Computed values

With PET-OMat-S (machine-learned potential), we obtain for Nd₂Ru₂Al₂C (C2/m) a formation energy of -0.5 eV per atom.
Calculations on Sr3VN3 (Cmcm) with vdW-DF2 yield a formation energy of -1.1 eV per atom.
Calculations on Ti₃Cu₅ (Cmmm) with BEEF-vdW (remark: doubtful: it includes the strain energy of another functional's geometry) yield a formation energy of 0.0 eV per atom.
With RPA@r2SCAN, we obtain for SnTa₂Se₄ (C2/m) (remark: doubtful: it includes the strain energy of another functional's geometry) a formation energy of -0.7 eV per atom.
With r²SCAN, we obtain for LiBa₂Fe₂N₃ (C2/c) a formation energy of -0.7 eV per atom.
With BLYP, we obtain for TaZnAl₂ (P4/mmm) a formation energy of -0.1 eV per atom.
Calculations on Ag₂ZnGeSe₃Te (Cm) with GGA-PBEsol yield a formation energy of -0.2 eV per atom.
With r²SCAN, we obtain for Sc₂Pd₄ZnIn (C2) a formation energy of -0.8 eV per atom.
With GAM, we obtain for C₅H₉I₄Hg₂NO₂ (P1) (remark: doubtful: it includes the strain energy of another functional's geometry) a formation energy of -0.4 eV per atom.
With r²SCAN, we obtain for MnFeCd (Pnma) a formation energy of 0.2 eV per atom.
Calculations on Cr₃W₃Ge₂ (R32) with LDA (remark: doubtful: it includes the strain energy of another functional's geometry) yield a formation energy of 0.0 eV per atom.
With GGA-PBEsol, we obtain for MnRhAu (P4/nmm) a formation energy of 0.0 eV per atom.
Calculations on Pu₂Pt₂In (P4/mbm) with PET-OMat-S (machine-learned potential) (remark: not the ground state) yield a formation energy of -0.8 eV per atom.
With SevenNet-l3i5 (machine-learned potential), we obtain for Rh3Pt2 (R-3m) a formation energy of 0.0 eV per atom.
With GGA-PBEsol, we obtain for SrCo₂SiGe (I4mm) a formation energy of -0.5 eV per atom.
Calculations on Li₂HgGeS₂Se₂ (Fmm2) with PET-MAD-S 1.6 (machine-learned potential) yield a formation energy of -0.8 eV per atom.
With HSE, we obtain for K₄Cu₂AsSb (Amm2) a formation energy of -0.4 eV per atom.
With rSCAN, we obtain for RhSn₂ (Fm3̄m) a formation energy of -0.4 eV per atom.
With r2SCAN+SOC, we obtain for In7Zn5 (Pmm2) a formation energy of 0.1 eV per atom.
With MACE-MPA-0 (machine-learned potential), we obtain for SrVB₄ (P6/mmm) a formation energy of -0.3 eV per atom.
Calculations on Tl₄CdHgSi₂Se₈ (P4̄2m) with GGA-PBEsol yield a formation energy of -0.4 eV per atom.
Calculations on MgZrNi (P6̄2m) with GGA-PBEsol yield a formation energy of -0.2 eV per atom.
With GGA-PBEsol, we obtain for LaRuAl (C2/m) a formation energy of -0.4 eV per atom.
With GGA-PBEsol, we obtain for Hf₂TiPd₂Ni₂Sb₄ (Pm) a formation energy of -0.6 eV per atom.
Calculations on ZrAg₂Ga (Fm3̄m) with GGA-PBEsol yield a formation energy of -0.2 eV per atom.
With GGA-PBEsol, we obtain for CaBi₃Fe₃TiO₁₂ (R3) (remark: doubtful) a formation energy of -1.7 eV per atom.
With r²SCAN, we obtain for Ta3Co4Ge4 (Immm) a formation energy of -0.2 eV per atom.
Calculations on TaVPd₁₀ (C2/m) with BEEF-vdW yield a formation energy of -0.3 eV per atom.
With PET-OMat-S (machine-learned potential), we obtain for LaNiRhSn₂ (P4/nmm) a formation energy of -0.7 eV per atom.
With LDA, we obtain for ordered Ga₀.₄Sc₀.₆N (C2/m) (remark: doubtful: it includes the strain energy of another functional's geometry) a formation energy of -1.7 eV per atom.
With GGA-PBEsol, we obtain for In₂Sc₃Ga₂P₇ (I4mm) a formation energy of -0.6 eV per atom.
Calculations on SiCP₂ (P2₁) with GGA-PBEsol yield a formation energy of 0.4 eV per atom.